Calculated properties

With r²SCAN, we obtain for the (11-20) Ba2AuCu surface in R3m, #160 (6.8 Å thick layer) a density of states within about 0.2 eV of the Fermi level of 0.646 states/eV per atom.
Calculations on the (10-11) surface of AlB2-type YB2 in P6/mmm (11.4 Å film) with r2SCAN+D3(BJ) yield a density of states within about 0.2 eV of the Fermi level of 0.339 states/eV per atom.
Calculations on AuCu2Zn in I-4m2, #119 with r2SCAN+rVV10 yield a density of states within about 0.2 eV of the Fermi level of 0.278 states/eV per atom and a mean Fermi velocity of 11.68 10⁵ m/s.
With HISS, we obtain for the (11-20) Au5In2Sb2 surface in P-3m1, #164 (8.2 Å thick layer) a density of states within about 0.2 eV of the Fermi level of 0.337 states/eV per atom.
With HSE, we obtain for a thin (110)-oriented layer of HfPtNiIn (t ≈ 9 Å, outermost In atoms replaced with Ga) a density of states within about 0.2 eV of the Fermi level of 0.470 states/eV per atom.
With r²SCAN, we obtain for a thin (100)-oriented layer of ScZrIn (t ≈ 8 Å, outermost In atoms replaced with Pb) (remark: doubtful) a density of states within about 0.2 eV of the Fermi level of 0.966 states/eV per atom.
Calculations on the (100) surface of Zr8Au in I4/mmm (14.3 Å film) with GGA-PBEsol yield a density of states within about 0.2 eV of the Fermi level of 1.329 states/eV per atom.
Calculations on Ni7As2Te in I4/mmm, #139 with GGA-PBEsol yield a density of states within about 0.2 eV of the Fermi level of 0.704 states/eV per atom.
Calculations on the (100) MgAuZn2 surface in I-4m2, #119 (10.1 Å thick layer) with GGA-PBEsol yield a density of states within about 0.2 eV of the Fermi level of 0.338 states/eV per atom.
With r²SCAN, we obtain for the (100) CuAl2-type FeGe2 surface (11.6 Å thick layer) a density of states within about 0.2 eV of the Fermi level of 0.458 states/eV per atom, a spin polarisation near the Fermi level of -16.88 % and a largest spin moment on one atom of 2.239 μB.
With GGA-PBEsol, we obtain for the (110) ordered CoIn0.2Al0.8 surface in P4/mmm, #123 (6.0 Å thick layer) a density of states within about 0.2 eV of the Fermi level of 1.001 states/eV per atom.
With HSE, we obtain for Ti2MoGe6 in C222 a density of states within about 0.2 eV of the Fermi level of 0.247 states/eV per atom.
With r²SCAN, we obtain for the (11-20) surface of V6Mo in R-3 (5.6 Å film) a density of states within about 0.2 eV of the Fermi level of 1.473 states/eV per atom.
With GGA-PBEsol, we obtain for the (110) CaYAuGe surface in F-43m, #216 (7.5 Å thick layer) (remark: doubtful) a density of states within about 0.2 eV of the Fermi level of 0.259 states/eV per atom.
With MS-B86bl, we obtain for HfPt2Cu in I4/mmm, #139 a density of states within about 0.2 eV of the Fermi level of 0.360 states/eV per atom and a mean Fermi velocity of 6.024 10⁵ m/s.
With LDA, we obtain for IrRhNi2 in I-4m2, #119 a density of states within about 0.2 eV of the Fermi level of 1.309 states/eV per atom and a mean Fermi velocity of 2.947 10⁵ m/s.
Calculations on the (110) PdAg2GaF6 surface in P-1, #2 (9.7 Å thick layer) with LDA (remark: doubtful: the cells may differ in a second way, such as a distortion that only some of them made, so their differences needn't come from the stated change) yield a density of states within about 0.2 eV of the Fermi level of 0.410 states/eV per atom.
With vdW-DF-cx, we obtain for the (001) Ca3InGa surface in Cmcm, #63 (7.9 Å thick layer) (remark: doubtful) a density of states within about 0.2 eV of the Fermi level of 0.794 states/eV per atom.
With HSE, we obtain for the (10-10) surface of BaLa3 in R-3m (10.8 Å film) a density of states within about 0.2 eV of the Fermi level of 1.398 states/eV per atom.
Calculations on the (100) surface of YPt2Cu2 in I4/mmm (5.6 Å film) with HSE (remark: doubtful) yield a density of states within about 0.2 eV of the Fermi level of 0.213 states/eV per atom.
Calculations on the (110) Heusler TaNi2Ga surface (8.4 Å thick layer) with HSE yield a density of states within about 0.2 eV of the Fermi level of 0.375 states/eV per atom.
Calculations on the (001) Mg2Zr2Zn surface in I4/mmm, #139 (10.3 Å thick layer) with GGA-PBEsol yield a density of states within about 0.2 eV of the Fermi level of 0.753 states/eV per atom.
With r2SCAN+SOC, we obtain for the (100) Cu3Sn surface in I4/mmm, #139 (9.6 Å thick layer) a density of states within about 0.2 eV of the Fermi level of 0.288 states/eV per atom.
With optB88-vdW, we obtain for the (010) LaY4P5 surface in Immm, #71 (11.4 Å thick layer) a density of states within about 0.2 eV of the Fermi level of 0.074 states/eV per atom.